{"formula": "a-InGaZnO (In:Ga:Zn = 3:1:1)", "case": "nearest metal to an H on metal at an O vacancy holding one H (charge -1; with two electrons trapped on metals)", "xc": "HSE06 on r2SCAN geometries", "remark": "such values missed their lab check; a learned potential made the glass; most sites may ionize in a larger cell; most sites are probably less stable than at charge +1", "absolute ⁶⁷Zn C_Q (mean of 5 sites where that metal is Zn) [MHz]": 19.7, "lowest absolute value of C_Q(⁶⁷Zn) across 5 Zn-occupied sites [MHz]": 16.1, "⁶⁷Zn C_Q magnitude (max of 5 Zn sites) [MHz]": 25.3, "standard deviation (1σ) of the magnitude of the ⁶⁷Zn quadrupolar coupling constant C_Q over 5 Zn sites [MHz]": 3.6}
{"formula": "4H-SiC(0001), with one H on each top Si atom", "case": "reaction Si-H* + HfCl4 → Si-HfCl3* + HCl (ligand exchange on a hydrogen-ended surface), 0.98 nm² cell", "xc": "rev-vdW-DF2//r2SCAN+rVV10", "remark": "not checked against measurements; on the hexagonally stacked one of this polytype's two terraces", "adsorption energy before reaction (negative if bound) [eV]": -0.31, "reaction energy ΔE, separated reactants → separated products [eV]": 2.11, "energy of the adsorbed products relative to the separated reactants, before desorption [eV]": 1.92, "desorption energy of the gaseous product [eV]": 0.19}
{"formula": "amorphous phase of InGaZnO₄ (270 K/ps quench)", "case": "In atom (bonded to 5 O at 2.04 to 2.27 Å), pristine structure from quench run 8", "xc": "r2SCAN with semicore states", "remark": "such values missed their lab check, which had only other elements; a learned potential made the glass", "¹¹⁵In quadrupolar coupling constant C_Q [MHz]": -299}
{"formula": "Si(111):H (1 H per top Si)", "case": "etch step (*Si)GeBr3 + H2O(g) → *SiH + GeBr3(OH)(g) (H2O breaking the last Ge-Si back bond), simulation cell of 1.15 nm²", "xc": "HSE06-D3(BJ)//r2SCAN+rVV10 with a ωB97M-V cluster correction", "remark": "r2SCAN+rVV10 missed its lab check on barriers", "activation barrier relative to the adsorbed reactants [eV]": 2.68, "barrier height relative to the separated reactants [eV]": 2.46, "reverse barrier from the adsorbed products [eV]": 2.20, "maximum energy increase from any state to any later state along the reaction path, counting desorption [eV]": 2.68}
{"formula": "gas-phase DEA reaction HfCl₄(C₂H₄) + e⁻ → HfCl₃(C₂H₄) + Cl⁻", "xc": "B2GP-PLYP-D3(BJ)//ωB97X-D3(BJ)", "remark": "not checked against measurements", "thermochemical threshold at 0 K [eV]": 0.69}
{"formula": "amorphous SiO₂ slab carrying 4.1 F atoms per nm² of surface", "case": "etch step (*O)2SiF2 + HF(g) → (*O)SiF3 + *OH (HF breaking the Si-O back bond), Si site, starting coordination 2 F (1.56, 1.58 Å) + 2 O (1.60, 1.61 Å), rupture of the 1.61 Å bond, lateral cell area 1.45 nm²", "xc": "rev-vdW-DF2//r2SCAN+rVV10", "remark": "not checked against measurements; one patch of a glass that a learned potential made; one site of one small amorphous model; the surface is metastable, as it has a lower form", "reactant adsorption energy (negative if bound) [eV]": -0.23, "energy change on forming the product from the separated reactants [eV]": -0.31}
{"formula": "the reaction cyclo[CH2CH2CH2CH2CH2]* → cyclo[CH2CH2CH2CH2CH]* + H* on Ir(111)", "xc": "harmonic transition-state theory on r2SCAN+rVV10//rev-vdW-DF2", "remark": "the same calculation in rev-vdW-DF2 missed its lab check on barriers", "log10 k_fwd (s⁻¹) at 200 °C": 7.7, "log10 k_fwd (s⁻¹) at 300 °C": 8.7, "log10 k_fwd (s⁻¹) at 400 °C": 9.4, "common logarithm of the rate constant of the back reaction in s⁻¹ per site, at 300 °C and unit coverages": 6.4, "log10 of the reaction probability per gas-surface collision at 300 °C": -0.6}
{"formula": "OSG (SiCOH) with two methyl groups per three Si atoms (modeled as Si₂₇C₁₈O₄₅H₅₄)", "case": "one Xe atom, diffusion bottleneck in a single cell, its center 1.54 Å from the closest atom of the guest-free glass, closest contact d(Xe–H) = 2.90 Å", "xc": "PBE0-D3(BJ) on r2SCAN+rVV10 geometries", "remark": "not checked against measurements; the glass is a bond-switching model", "percolation barrier for permeation through the glass, measured from the free gas [eV]": 0.88, "percolation barrier for diffusion through the glass, measured from the deepest site [eV]": 0.97}
{"formula": "cobalt disilicide", "sg": "No. 225", "case": "Ge atom occupying a Si lattice site (GeSi)", "xc": "RPBE", "remark": "not checked against measurements", "defect formation energy relative to the lowest-energy Ge site at the Co-rich limit where a native defect becomes spontaneous [eV]": 0.00, "defect formation energy relative to the lowest-energy Ge site at the Si-rich limit where a native defect becomes spontaneous [eV]": 0.14, "relative formation energy of Ge (most stable site = 0) at chemical potentials midway between the two limits [eV]": 0.00}
{"formula": "gas-phase DEA reaction AlCl₃(OH₂) + e⁻ → AlCl₂(OH₂) + Cl⁻", "xc": "CCSD(T)//ωB97X-D3(BJ)", "remark": "not checked against measurements", "thermochemical threshold at 0 K [eV]": 1.74}
{"formula": "CHCHCHCHCCH* → CHCHCH* + CHCCH* on Si-terminated PtSi(011) (lattice parameters b < a < c)", "xc": "rev-vdW-DF2", "remark": "not checked against measurements", "reaction energy at infinite separation of the adsorbed species [eV]": 0.09}
{"formula": "polar orthorhombic (Pca21) ZrO₂ with In on 12.5% of the cation sites and Ta on 12.5% of the cation sites", "case": "zero stress, one Zr₂₄In₄Ta₄O₆₄ special quasirandom structure (SQS)", "xc": "r2SCAN", "remark": "not checked against measurements", "computed band gap E_g (counting any defect levels) [eV]": 4.09}